formula  case  functional  remark  result
reaction in water of the H2F3⁻ anion with the silicon nitride model compound Si(OH)F2-NHSiH3 to break the Si–N bond  explicit solvation by 3 further H2O, 1 mol dm⁻³ etchant, by an associative mechanism  LC-ωPBE-D3(BJ)/SMD//B3LYP-D4  this method missed its lab check; no saddle was found, so a constrained structure stands in for it  TS3 free energy vs. free reactants (Si-N bond rupture, 25 °C) 4.6 kJ mol⁻¹
cleavage of B-O in BF2-OSi(OH)3 (cluster model for borosilicate glass) by 2 × HF, in water  3 additional explicit water molecules, 1 M preassociated etchant, associative pathway  PBE0-D3(BJ)/SMD//B3LYP-D4  this method missed its lab check; no saddle was found, so a constrained structure stands in for it  TS3 free energy vs. free reactants (B-O bond rupture, 25 °C) 43.6 kJ mol⁻¹
aqueous-phase Si-N cleavage by HF + HCl in Si(NH2)(OH)2-NHSiH3 (SiN cluster model)  3 additional explicit water molecules, 1 M preassociated etchant, associative pathway  PBE0-D3(BJ)/SMD//B3LYP-D4  this method missed its lab check; no saddle was found, so a constrained structure stands in for it  TS3 free energy vs. free reactants (Si-N bond rupture, 25 °C) -56.3 kJ mol⁻¹
reaction of the HF2⁻ anion with Ge(OGeH3)2(OH)–OGeH3 (model compound for GeO2) that cleaves the Ge–O linkage in water  explicit solvation by 3 further H2O, 1 mol dm⁻³ etchant, by an associative mechanism  ωB97M-V/SMD//B3LYP-D4  this method missed its lab check; no saddle was found, so a constrained structure stands in for it  TS3 free energy vs. free reactants (Ge-O bond rupture, 25 °C) 29.7 kJ mol⁻¹
H3PO4-induced splitting of Ga(OH)2(H2O)-PH2 (GaP model cluster) at its Ga–P bond under aqueous conditions  1 M etchant, no further explicit water, pathway beginning with the metal binding the incoming group  PBE0-D3(BJ)/SMD//B3LYP-D4  this method missed its lab check; no saddle was found, so a constrained structure stands in for it; in ωB97M-V/SMD it lies below a neighboring minimum, so is no barrier from that side; includes the metal's uptake of water; the metal may hold too few waters  TS3 free energy vs. free reactants (Ga-P bond rupture, 25 °C) -20.9 kJ mol⁻¹
NH3-assisted Si(NHSiH3)(NH2)2-NH2 + H2O reaction (aqueous Si–N cleavage, silicon nitride cluster model)  explicit solvation by 3 further H2O, 1 mol dm⁻³ etchant, by an associative mechanism  r2SCAN-D4/SMD//B3LYP-D4  this method missed its lab check  TS3 free energy vs. free reactants (Si-N bond rupture, 25 °C) -4.7 kJ mol⁻¹; Gibbs free energy of the product complex relative to the separated reactants at 25 °C -54.3 kJ mol⁻¹
Ge–Ge bond cleavage by water in the Ge cluster model Ge(OH)F2-GeH3 in the aqueous phase  3 additional explicit water molecules, pure water, associative mechanism  PBE0-D3(BJ)/SMD//B3LYP-D4  this method missed its lab check; in ωB97M-V/SMD it lies below a neighboring minimum, so is no barrier from that side  Gibbs energy ΔG of transition state 3 (hydrogen transfer step) with respect to infinitely separated reactants at 25 °C 163.5 kJ mol⁻¹
F⁻-mediated splitting of SiF3-OSi(OH)3 (SiO2 model cluster) at its Si–O bond under aqueous conditions  explicit solvation by 6 further H2O, 1 mol dm⁻³ etchant, by an associative mechanism  LC-ωPBE-D3(BJ)/SMD//B3LYP-D4  this method missed its lab check; in ωB97M-V/SMD it lies below a neighboring minimum, so is no barrier from that side  Gibbs energy ΔG of transition state 3 (hydrogen transfer step) with respect to infinitely separated reactants at 25 °C -29.9 kJ mol⁻¹; ΔG(isolated reactants → H-transfer TS4) at 25 °C -27.5 kJ mol⁻¹
AcOH-assisted H₂O cleavage of the Si-N bond of Si(NHSiH3)2F-NHSiH3 in water (Si₃N₄ cluster model)  explicit solvation by 3 further H2O, 1 mol dm⁻³ etchant, by an associative mechanism  LC-ωPBE-D3(BJ)/SMD//B3LYP-D4  this method missed its lab check; in ωB97M-V/SMD it lies below a neighboring minimum, so is no barrier from that side  Gibbs energy ΔG of transition state 3 (hydrogen transfer step) with respect to infinitely separated reactants at 25 °C 20.3 kJ mol⁻¹
aqueous-phase hydrolysis of the Si-O linkage by H3O⁺ in the SiF3-OSiH3 cluster representing SiO2  1 extra explicit H2O, etchant concentration 1 mol/L, stepwise via adduct  LC-ωPBE-D3(BJ)/SMD//B3LYP-D4  this method missed its lab check; in ωB97M-V/SMD it lies below a neighboring minimum, so is no barrier from that side; with so few waters the separated reactants lie too high, so the etchant seems too reactive  TS3 free energy vs. free reactants (Si-O bond rupture, 25 °C) 82.8 kJ mol⁻¹
the aqueous cleavage of the Ga-As bond of Ga(OH)2(H2O)-AsH2 (a cluster model of GaAs) by H3PO4  4 further explicit waters, etchant at 1 mol/L, a path on which the metal first binds the new group  LC-ωPBE-D3(BJ)/SMD//B3LYP-D4  this method missed its lab check; includes the metal's uptake of water; the metal may hold too few waters  TS3 free energy vs. free reactants (Ga-As bond rupture, 25 °C) -4.7 kJ mol⁻¹
reaction of the HF2⁻ anion with WO2(OH)–OWO2OH (model compound for WO3) that cleaves the W–O linkage in water  microsolvated by 2 extra waters, 1 mol/L etchant, metal binds the entering ligand first  ωB97M-V/C-PCM//B3LYP-D4  this method missed its lab check; no saddle was found, so a constrained structure stands in for it; includes the metal's uptake of water; the metal may hold too few waters; forms with a further bridge, which can be much lower, were left out  TS3 free energy vs. free reactants (W-O bond rupture, 25 °C) -104.6 kJ mol⁻¹
HF-induced splitting of SiH2(GeH3)-GeH3 (SiGe model cluster) at its Si–Ge bond under aqueous conditions  explicit solvation by 6 further H2O, 1 mol dm⁻³ etchant, by an associative mechanism  ωB97M-V/C-PCM//B3LYP-D4  this method missed its lab check; in ωB97M-V/SMD it lies below a neighboring minimum, so is no barrier from that side  Gibbs energy ΔG of transition state 3 (hydrogen transfer step) with respect to infinitely separated reactants at 25 °C 98.7 kJ mol⁻¹
the aqueous cleavage of the Si-N bond of Si(NH2)2-NH in the ring Si(NH2)2NH(SiH2NH)3 (a cluster model of silicon nitride) by F⁻  3 further explicit waters, etchant at 1 mol/L, associative path  LC-ωPBE-D3(BJ)/SMD//B3LYP-D4  this method missed its lab check  TS3 free energy vs. free reactants (Si-N bond rupture, 25 °C) 92.6 kJ mol⁻¹; Gibbs free energy of the product complex relative to the separated reactants at 25 °C 17.3 kJ mol⁻¹
Ge–Si bond oxidation in GeHF2-SiH3 (SiGe cluster model) by aqueous H2O2  stepwise oxidation mechanism, 3 additional explicit waters, etchant concentration 1 mol/L  LC-ωPBE-D3(BJ)/SMD//B3LYP-D4  this method missed its lab check  Gibbs energy of the third transition state relative to the separated reactants (Ge-O forms, O-O breaks and 2 H transfers, 25 °C) 109.3 kJ/mol
hydrolysis of the silicon-oxygen (Si-O) bond of the SiO2 model cluster SiF3-OSi(OH)3 in water, promoted by ethanoic acid  explicit solvation by 3 further H2O, 1 mol dm⁻³ etchant, by an associative mechanism  ωB97M-V/C-PCM//B3LYP-D4  this method missed its lab check; in ωB97M-V/SMD it lies below a neighboring minimum, so is no barrier from that side  Gibbs free energy of TS3 (2 H transfers) relative to the separated reactants at 25 °C 29.9 kJ mol⁻¹
the aqueous cleavage of the Si-N bond of Si(NHSiH3)2(OH)-NHSiH3 (a cluster model of silicon nitride) by H3PO4 with H3O⁺  3 further explicit waters, etchant at 1 mol/L, its parts already together, associative path  r2SCAN-D4/SMD//B3LYP-D4  this method missed its lab check  TS3 free energy vs. free reactants (Si-N bond rupture, 25 °C) 13.1 kJ mol⁻¹; Gibbs free energy of the product complex relative to the separated reactants at 25 °C -31.6 kJ mol⁻¹
aqueous scission of the silicon–nitrogen bond in SiF3-N(CH3)SiH3 (a molecular model for SiCN) by HF in the presence of H3O⁺  3 additional explicit water molecules, 1 M preassociated etchant, associative pathway  PBE0-D3(BJ)/SMD//B3LYP-D4  this method missed its lab check; no saddle was found, so a constrained structure stands in for it  TS3 free energy vs. free reactants (Si-N bond rupture, 25 °C) 15.7 kJ mol⁻¹
Si-Si bond cleavage in Si(SiH3)(OH)2-SiH3 (a cluster model of silicon) by HF in aqueous solution  explicit solvation by 6 further H2O, 1 mol dm⁻³ etchant, by an associative mechanism  LC-ωPBE-D3(BJ)/SMD//B3LYP-D4  this method missed its lab check; in ωB97M-V/SMD it lies below a neighboring minimum, so is no barrier from that side  Gibbs energy ΔG of transition state 3 (hydrogen transfer step) with respect to infinitely separated reactants at 25 °C 65.4 kJ mol⁻¹
the aqueous cleavage of the Si-O bond of Si(OSiH3)2(OCH3)-OSiH3 (a cluster model of SiO2) by H3PO4  3 further explicit waters, etchant at 1 mol/L, associative path  ωB97M-V/SMD//B3LYP-D4  this method missed its lab check; in ωB97M-V/SMD it lies below a neighboring minimum, so is no barrier from that side  TS3 free energy vs. free reactants (Si-O bond rupture, 25 °C) 70.1 kJ mol⁻¹
Si-Si bond breaking in SiF2-Si by F⁻/NH4⁺ in water, edge site, ten-atom Si cage with H termination, (100)-face cluster model  3 additional explicit water molecules, 1 M preassociated etchant, associative pathway  PBE0-D3(BJ)/SMD//B3LYP-D4  this method missed its lab check; in ωB97M-V/SMD it lies below a neighboring minimum, so is no barrier from that side  G_rel of the 3rd TS (Si-O bond-forming step, T = 25 °C, zero at separated reactants) 48.7 kJ mol⁻¹
Si–N bond scission in aqueous Si(CH3)(OH)2-NHSiH3, a molecular model of SiCN, by H2O with the aid of NH3  explicit solvation by 3 further H2O, 1 mol dm⁻³ etchant, by an associative mechanism  PBE0-D3(BJ)/SMD//B3LYP-D4  this method missed its lab check; in ωB97M-V/SMD it lies below a neighboring minimum, so is no barrier from that side  TS3 free energy vs. free reactants (Si-N bond rupture, 25 °C) 43.5 kJ mol⁻¹
the aqueous cleavage of the Si-H bond of Si(SiH3)3-H (a cluster model of silicon) by OH⁻  2 further explicit waters, etchant at 1 mol/L, associative path  LC-ωPBE-D3(BJ)/SMD//B3LYP-D4  this method missed its lab check; in ωB97M-V/SMD it lies below a neighboring minimum, so is no barrier from that side  Gibbs energy ΔG of transition state 3 (hydrogen transfer step) with respect to infinitely separated reactants at 25 °C 54.1 kJ mol⁻¹
aqueous-phase hydrolysis of the Si-Ge linkage by H3O⁺ in the Si(OH)3-GeH3 cluster representing SiGe  explicit solvation by 3 further H2O, 1 mol dm⁻³ etchant, by an associative mechanism  r2SCAN-D4/SMD//B3LYP-D4  this method missed its lab check; in ωB97M-V/SMD it lies below a neighboring minimum, so is no barrier from that side; probably too high, as the hydronium must stay beside the bond  Gibbs free energy of TS3 (3 H transfers) relative to the separated reactants at 25 °C 78.7 kJ mol⁻¹